DFT results

| Crystal | Symmetry | System | Functional | Remark | Substitution energy [eV] |
|---|---|---|---|---|---|
| Ta3B4 | Immm | Br substituting for B (3-fold site), 1 in 20 | LDA | doubtful: it includes the strain energy of another functional's geometry | 10.08 |
| Pd2InO4 | C2/c | Zn substituting for In, 1 in 4 | MACE-MPA-0 (machine-learned potential) | - | 1.63 |
| cubic BaNbO$_3$ | - | Zn-for-Nb substitution, 1 in 8 | vdW-DF-cx | doubtful: it includes the strain energy of another functional's geometry | 2.20 |
| SiO2 | P21/c | B substituting for Si (site 3 of 4), 1 in 16 | LDA | doubtful: it includes the strain energy of another functional's geometry | 3.59 |
| 2H-niobium disulfide | - | Ru-for-Nb substitution, 1 in 8 | r2SCAN+rVV10 | doubtful: it includes the strain energy of another functional's geometry | 1.17 |
| Sc$_6$IrTe$_2$ | P31m | Pb-for-Ir substitution, 1 in 6 | PET-OMat-S (machine-learned potential) | - | 1.84 |
| SrAgSi | I-4m2 | Pd-for-Ag substitution, 1 in 10 | GGA-PBEsol | - | -0.82 |
| CoPdZn$_6$ | P4/mmm | Au-for-Pd substitution, 1 in 4 | MS-PBEl | doubtful: it includes the strain energy of another functional's geometry | 0.81 |
| YSc2Pd4Zn | R-3m | In substituting for Zn, 1 in 4 | GAM | - | -0.40 |
| antiperovskite Ni$_3$InN | - | Cd-for-In substitution, 1 in 8 | optPBE-vdW | - | -0.07 |
| Y5Sn3 | P63/mcm | As substituting for Sn, 1 in 12 | LDA | doubtful: it includes the strain energy of another functional's geometry | -0.93 |
| InGaSn2 | P4/mmm | Tl substituting for In, 1 in 8 | LDA | doubtful: it includes the strain energy of another functional's geometry | 0.51 |
| Ti$_3$IrRhIn$_3$ | P3 | Ru-for-Rh substitution, 1 in 6 | r²SCAN | - | 0.40 |
| Pd$_3$In | Pm-3m | Sb-for-Pd substitution, 1 in 24 | LDA | doubtful | -0.98 |
| Hf$_4$CuP | P4/mcc | Ni-for-Cu substitution, 1 in 4 | SevenNet-0 (machine-learned potential) | - | -0.71 |
| fluorite-type PtSn$_2$ | Fm-3m | Au-for-Pt substitution, 1 in 8 | SevenNet-l3i5 (machine-learned potential) | - | 1.02 |
| hexagonal La3ZnAlS7 | #173 | Ca on the La site, 1 out of 12 | r²SCAN | - | 2.78 |
| Ta5Mo | P-3m1 | W substituting for Mo, 1 in 6 | MACE-MPA-0 (machine-learned potential) | - | 0.11 |
| Al$_4$P$_2$AsSb | Amm2 | Te-for-As substitution, 1 in 6 | MACE-MPA-0 (machine-learned potential) | - | 0.48 |
| Hf$_5$Te$_4$ | I4/m | Br-for-Te substitution, 1 in 12 | MS-PBEl | doubtful: it includes the strain energy of another functional's geometry | 1.13 |
| Al$_6$Ge$_5$ | R-3c | Pd-for-Ge substitution (4-fold site), 1 in 20 | GGA-PBEsol | - | 0.04 |
| MAX-phase Ta$_2$GaC | - | Bi-for-Ta substitution, 1 in 16 | r²SCAN | - | 5.50 |
| Ta$_2$Si (ditantalum silicide) | I4/mcm | Cd-for-Ta substitution, 1 in 16 | r2SCAN+rVV10 | - | 2.51 |
| CaSc4Se5 | C2/m | Hf substituting for Sc (site 1 of 2), 1 in 12 | BEEF-vdW | doubtful: it includes the strain energy of another functional's geometry | 1.73 |